Calculated properties

compound	space group	case	theory	remark	result	experimental value
HP3-SiS2	-	-	HSE06	-	calculated largest energy gap near the Fermi level 4.227 eV; calculated energy of the lowest unoccupied state relative to the highest occupied state 4.227 eV	-
Ir4RuW5	P4/mmm, tetragonal	-	r2SCAN	-	unit-cell parameter a 2.761 Å; length of lattice vector c 19.48 Å; crystal density 20.00 g/cm3; average distance from each atom to its closest neighbor 2.748 Å; separation of the closest pair of atoms 2.738 Å	-
GaSiO3	P-31m, trigonal	-	MS-B86bl	-	mh* (harmonic average over directions) 0.589 m₀	-
β-PbO	Pbcm, orthorhombic	rhenium on the lead site (Re_Pb), 1/16 substitution	rVV10	doubtful: the moment doesn't fit the electron count, so bands are partly filled on this k-mesh	net magnetic moment of the simulation cell (spin only) 0.852 μ_B; maximum spin magnetic moment on a single atom 0.057 μ_B	-
PbCl2	Fm-3m, cubic	neutral interstitial lead (Pb_i), supercell of 24 atoms	LDA	-	calculated largest energy gap near the Fermi level 1.425 eV; calculated energy of the lowest unoccupied state relative to the highest occupied state 0.554 eV	undoped PbCl2 (orthorhombic, Pnma): band gap = 4.86 eV (5 K, from n=1 and n=2 excitons, assumed hydrogenic, exciton series)
WHgO4	C2/c, monoclinic	aluminum on the mercury site (Al_Hg), 1/4 substitution	r2SCAN+D3(BJ)	-	energy of substitution -4.05 eV	-
NiIrTiSc	F-43m, cubic	-	r2SCAN	-	unit-cell parameter a 6.235 Å	-
Cd2MgTe3(110) surface	Cmc21, orthorhombic	13.5 Å slab	HSE06	-	average distance from each atom to its closest neighbor 2.775 Å; film thickness measured between the outermost atomic centers 12.99 Å; separation of the closest pair of atoms 2.715 Å	-
ZrHf3S8	-	tellurium on the sulfur site (Te_S) (next to 2 Hf and 1 Zr) in a sheet, 1/24 substitution	N12-SX	-	calculated largest energy gap near the Fermi level 1.840 eV; calculated energy of the lowest unoccupied state relative to the highest occupied state 1.840 eV	-
Zr2NaAsTe2	R-3m, rhombohedral	-	PET-OMat-S (machine-learned potential)	-	second-order elastic constant C44 28.55 GPa; Hill-averaged Poisson ratio 0.269; polycrystalline P-wave velocity 4.026 km s⁻¹; polycrystalline shear wave velocity 2.264 km s⁻¹; ΘD (elastic) 254.6 K	-
TlPbCsBr6	P312, trigonal	-	SevenNet-0 (machine-learned potential)	-	second-order elastic constant C44 4.60 GPa; Hill-averaged Poisson ratio 0.315; polycrystalline P-wave velocity 2.253 km s⁻¹; polycrystalline shear wave velocity 1.171 km s⁻¹; ΘD (elastic) 109.3 K	-
Al2CuAu6(001) surface	Fmmm, orthorhombic	18.6 Å slab	r2SCAN+SOC	-	electronic density of states near the Fermi level (within about 0.2 eV) 0.286 states/eV per atom	-
Sn4ZnCo2(10-11) surface	R-3m, rhombohedral	3.6 Å slab	PBEsol	-	work function φ 4.34 eV	-
Ni6Sc2Si(0001) surface	P-3m1, trigonal	21.2 Å slab	r2SCAN	-	work function φ 4.60 eV	-
Ge2SnCl4F4	C2/m, monoclinic	-	rev-vdW-DF2	-	mean atomic volume 21.8 Å3/atom	-
TiPdNi4	F-43m	neutral Pd-on-Ti antisite, 24-atom cell	r2SCAN	-	electronic density of states near the Fermi level (within about 0.4 eV) 1.091 states/eV per atom	-